{"formula": "amorphous oxide of In and Ga in the atomic ratio 1:2", "case": "O atom (bonded to 2 In and 2 Ga; 3.08 Å from the defect) at an O vacancy holding one H (charge +1; as H on metal; the missing O was bonded to 2 In and 1 Ga; nearest metals Ga at 1.9 Å, In at 2.2 Å, In at 2.4 Å, Ga at 3.0 Å and Ga at 3.4 Å)", "xc": "HSE06 on r2SCAN geometries", "remark": "such values missed their lab check; a learned potential made the glass", "quadrupole coupling C_Q of ¹⁷O [MHz]": -2.29}
{"formula": "amorphous InGaZnO4 of low density (5.24 g/cm³)", "case": "O atom (bonded to 1 In, 1 Ga and 1 Zn at 1.85 to 2.21 Å), defect-free, quenched sample 1", "xc": "LAK on r2SCAN geometries", "remark": "such values missed their lab check; a learned potential made the glass", "quadrupole coupling C_Q of ¹⁷O [MHz]": 4.39}